Calculated properties

According to DFT (PBEsol), V_Co^0 (site 2 of 5) in FeCo14Ge [P4/mmm] (simulation box of 32 atoms) has a DOS within ~0.4 eV of EF of 1.242 states/eV per atom, a degree of spin polarisation around EF of -52.81 %, a total spin magnetic moment of the cell of 45.3 μ_B and a highest spin moment of any atom of 2.454 μ_B.
According to r2SCAN meta-GGA, Al_Ni in A15 V3Ni (1/8 substitution) has a DOS within ~0.4 eV of EF of 1.183 states/eV per atom.
At the HLE17 level, TiAu [P4/mmm] shows a DOS within ~0.4 eV of EF of 1.386 states/eV per atom.
At the HSE06 hybrid DFT level, Al substituting for Mg in MgTiTa [P4/nmm] (12.5% Al) shows a DOS within ~0.4 eV of EF of 0.636 states/eV per atom.
At the sX-LDA level, In_Ir in L12 TiIr3 (1/24 substitution) shows a DOS within ~0.4 eV of EF of 0.485 states/eV per atom.
At the TASK level, Hf_Ta (site 2 of 2) in 6R-TaSe2 (with 12.5% hafnium) (remark: doubtful: the cells may differ in a second way, such as a distortion that only some of them made, so their differences needn't come from the stated change) shows a DOS within ~0.4 eV of EF of 0.417 states/eV per atom.
According to GAM, Zr_W in TiWP2 [P-3m1] (1/9 substitution) (remark: doubtful: it relaxed to a cell whose proportions differ from the given one's by over 8%) has a DOS within ~0.4 eV of EF of 0.403 states/eV per atom.
According to r²SCAN+SOC, V_Pt^0 (next to 4 Pd and 8 Pt) in Pt6PdSn [P4/mmm] (simulation box of 32 atoms) has a DOS within ~0.4 eV of EF of 0.944 states/eV per atom.
At the DFT (PBEsol) level, In substituting for Sn in Ca3PtGa3Sn2 [P31m] (1 in 6) shows a DOS within ~0.4 eV of EF of 0.411 states/eV per atom.
According to LAK, HfZrN2 [P-6m2] has a DOS within ~0.4 eV of EF of 0.239 states/eV per atom.
At the HSE06 hybrid DFT level, V_Ti^0 in TiCu2Ge [P4/mmm] (simulation box of 32 atoms) shows a DOS within ~0.4 eV of EF of 0.415 states/eV per atom.
At the DFT (PBEsol) level, Re_Ir in fcc Ir [Fm-3m] (with 3.7% rhenium) (remark: doubtful) shows a DOS within ~0.4 eV of EF of 0.798 states/eV per atom.
According to r2SCAN meta-GGA, Mg3Y3RhCuZn [P3] has a DOS within ~0.4 eV of EF of 0.742 states/eV per atom.
According to HSE06 hybrid DFT, Li substituting for Cu in Ru2NiCu [P4/mmm] (1 in 9) has a DOS within ~0.4 eV of EF of 0.770 states/eV per atom.
According to AM05, a neutral H interstitial in Ti5Ru6Al [Immm] (24-atom cell) has a DOS within ~0.4 eV of EF of 0.273 states/eV per atom.
According to DFT (PBEsol), Pt2Ni3 [R-3m] has a DOS within ~0.4 eV of EF of 1.445 states/eV per atom, a degree of spin polarisation around EF of -56.05 % and a highest spin moment of any atom of 0.764 μ_B.
At the HSE06 hybrid DFT level, W2AgCuAl8 [P312] shows a DOS within ~0.4 eV of EF of 0.405 states/eV per atom.
According to SOGGA, Al_Mg^0 (site 1 of 2) in Mg3AlB8 [P6/mmm] (simulation box of 48 atoms) has a DOS within ~0.4 eV of EF of 0.175 states/eV per atom.
According to BEEF-vdW, Ti_Zr (8-fold site) in ZrNiCuAl [P-6m2] (1/8 substitution) has a DOS within ~0.4 eV of EF of 0.614 states/eV per atom.
At the DFT (PBEsol) level, Pt_i^0 in La2Pt4Al3Si [P-4m2] (simulation box of 30 atoms) shows a DOS within ~0.4 eV of EF of 0.557 states/eV per atom.
According to r2SCAN meta-GGA, Bi_Nb in NbPd2 [Immm] (1/9 substitution) has a DOS within ~0.4 eV of EF of 0.648 states/eV per atom.
At the HSE06 hybrid DFT level, Pt_Al (site 2 of 2) in D022 TiAl3 [I4/mmm] (1/27 substitution) shows a DOS within ~0.4 eV of EF of 0.410 states/eV per atom.
According to HSE06 hybrid DFT, Sn_Nb in D022 NbAl3 (1/9 substitution) has a DOS within ~0.4 eV of EF of 0.224 states/eV per atom.
According to DFT (PBEsol), V_Pd^0 in TiPdNi4 [F-43m] (simulation box of 24 atoms) has a DOS within ~0.4 eV of EF of 1.068 states/eV per atom.
At the r2SCAN meta-GGA level, a neutral Ga-on-La antisite in La3CoGa3Ge2 [P31m] (27-atom cell) shows a DOS within ~0.4 eV of EF of 0.400 states/eV per atom, a degree of spin polarisation around EF of 13.52 %, a total spin magnetic moment of the cell of 2.151 μ_B and a highest spin moment of any atom of 1.130 μ_B.
At the DFT (PBEsol) level, Cu3AsS4 [P-43m] shows a DOS within ~0.4 eV of EF of 0.380 states/eV per atom.
According to DFT (PBEsol), V_Rh^0 in ZrIrRhIn [I-4m2] (simulation box of 32 atoms) has a DOS within ~0.4 eV of EF of 0.374 states/eV per atom.
At the r²SCAN-L level, I_Te (site 1 of 2) in NbMo3Se6Te2 [P3m1] (1/8 substitution) shows a DOS within ~0.4 eV of EF of 0.361 states/eV per atom.
At the vdW-DF-C09 level, PdSeS [P3m1] shows a DOS within ~0.4 eV of EF of 0.372 states/eV per atom.
According to DFT (PBEsol), a neutral O interstitial in Pt3AuZn2 [P4/mmm] (24-atom cell) has a DOS within ~0.4 eV of EF of 0.375 states/eV per atom.
According to r2SCAN meta-GGA, Co_Fe (site 2 of 3) in Fe7Ni [I4/mmm] (1/28 substitution) has a DOS within ~0.4 eV of EF of 0.523 states/eV per atom, a degree of spin polarisation around EF of -50.88 %, a total spin magnetic moment of the cell of 78.82 μ_B and a highest spin moment of any atom of 2.940 μ_B.
At the PBEsol+D3(BJ) level, Ag6InAl [P4/mmm] shows a DOS within ~0.4 eV of EF of 0.309 states/eV per atom.